First-principles data

- Cs2TaAt6 (I4/mmm, tetragonal): r2SCAN+rVV10 size of the Ta NMR quadrupolar coupling CQ 1647 MHz, highest zero-field quadrupole resonance frequency of the Ta nuclei 353 MHz
- Ca2Mg3Ni2 (C2/m, monoclinic): DFT (r2SCAN) size of the Ni NMR quadrupolar coupling CQ 9.63 MHz, highest zero-field quadrupole resonance frequency of the Ni nuclei 4.99 MHz
- VPd4Cu (Pmmm, orthorhombic): DFT (r2SCAN) size of the Cu NMR quadrupolar coupling CQ 4.38 MHz, highest zero-field quadrupole resonance frequency of the Cu nuclei 2.35 MHz
- RbNaPdSb2 (Cmcm, orthorhombic): r2SCAN+rVV10 size of the Na NMR quadrupolar coupling CQ 1.45 MHz, highest zero-field quadrupole resonance frequency of the Na nuclei 0.743 MHz, Vzz(Pd) -4.39 ×10²¹ V/m², Pd-site field-gradient asymmetry parameter 0.64, size of the Pd NMR quadrupolar coupling CQ 70.1 MHz, highest zero-field quadrupole resonance frequency of the Pd nuclei 19.7 MHz
- Cs2HfCl8 (C2/m, monoclinic): r2SCAN+rVV10 size of the Hf NMR quadrupolar coupling CQ 1157 MHz, highest zero-field quadrupole resonance frequency of the Hf nuclei 248 MHz
- C3H5NO2SZn (P2_12_12_1, orthorhombic): r2SCAN+rVV10 size of the Zn NMR quadrupolar coupling CQ 16.3 MHz, highest zero-field quadrupole resonance frequency of the Zn nuclei 4.57 MHz, Vzz(S) 17.6 ×10²¹ V/m², S-site field-gradient asymmetry parameter 0.19, size of the S NMR quadrupolar coupling CQ 29.5 MHz, highest zero-field quadrupole resonance frequency of the S nuclei 14.8 MHz
- Rb3K3Te4S2 (P-62m, hexagonal): r2SCAN+rVV10 size of the S NMR quadrupolar coupling CQ 48.5 MHz, highest zero-field quadrupole resonance frequency of the S nuclei 24.2 MHz
- Ru2GeSb (Pmc21): DFT (r2SCAN) size of the Sb NMR quadrupolar coupling CQ 220 MHz, highest zero-field quadrupole resonance frequency of the Sb nuclei 59.7 MHz
- NbAuGa2 (P4/mmm, tetragonal): DFT (r2SCAN) size of the Ga NMR quadrupolar coupling CQ 38.2 MHz, highest zero-field quadrupole resonance frequency of the Ga nuclei 19.2 MHz
- YScGaGe (Amm2, orthorhombic): DFT (r2SCAN) size of the Ge NMR quadrupolar coupling CQ 20.2 MHz, highest zero-field quadrupole resonance frequency of the Ge nuclei 3.14 MHz
- SrIrIn (C2/m): DFT (r2SCAN) size of the In NMR quadrupolar coupling CQ 159 MHz, highest zero-field quadrupole resonance frequency of the In nuclei 26.3 MHz
- Pd2AuZn4 (I4/mmm, tetragonal): DFT (r2SCAN) size of the Zn NMR quadrupolar coupling CQ 20.4 MHz, highest zero-field quadrupole resonance frequency of the Zn nuclei 6.05 MHz
- Ca2MgRh4Ge3 (P-4m2, tetragonal): DFT (r2SCAN) size of the Mg NMR quadrupolar coupling CQ 1.29 MHz, highest zero-field quadrupole resonance frequency of the Mg nuclei 0.386 MHz
- pyrochlore Lu2Ti2O7 (Fd-3m, cubic): DFT (r2SCAN) size of the Ti NMR quadrupolar coupling CQ 30.5 MHz, highest zero-field quadrupole resonance frequency of the Ti nuclei 6.54 MHz
- Sc4RuGa (P4/mmm, tetragonal): DFT (r2SCAN) size of the Ga NMR quadrupolar coupling CQ 23.1 MHz, highest zero-field quadrupole resonance frequency of the Ga nuclei 11.6 MHz
- C6H10INO2 (P-1, triclinic): r2SCAN+rVV10 size of the I NMR quadrupolar coupling CQ 1604 MHz, highest zero-field quadrupole resonance frequency of the I nuclei 481 MHz